Computed values

Compound	Space group	Case	Method	Result
VMn$_3$Ag$_3$Se$_8$	R-3m, no. 166	-	PBEsol+DMFT	largest lasting moment of a d shell in the paramagnet 3.933 μB; largest instantaneous moment of a d shell 4.054 μB
Co2Se3	R-3c	(0001) surface, 5.2 Å film	PBEsol+DMFT	largest lasting moment of a d shell in the paramagnet 0.744 μB; largest instantaneous moment of a d shell 1.626 μB; mass enhancement of the quasiparticles 1.724